DFT results

DFT (PBEsol) predicts that Ac4Cd4AsP3O4 in I4mm has a volume per atom of 21 A^3/atom.

MACE-MPA-0 (machine-learned potential) gives ordered Co3Al1.5Ga2.5 in Pm a volume per atom of 13 A^3/atom.

PET-OMat-S (machine-learned potential) gives Ti4Co3NiSi4 in Pm a volume per atom of 13 A^3/atom.

DFT (PBEsol) predicts that Fe5W3B8 in C2 has a volume per atom of 9 A^3/atom.

r2SCAN+rVV10 gives RbMgMnCl6 in C2 a volume per atom of 28 A^3/atom.

PET-OMat-S+D3(BJ) (machine-learned potential) predicts that MgAl2Se2S2 in C2 has a volume per atom of 23 A^3/atom.

r2SCAN+D3(BJ) predicts that Pt2Te2Se5S3 in P1 has a volume per atom of 24 A^3/atom.

PET-OMAD-S (machine-learned potential) predicts that V12Mo2SiGe in Fm-3 has a volume per atom of 13 A^3/atom.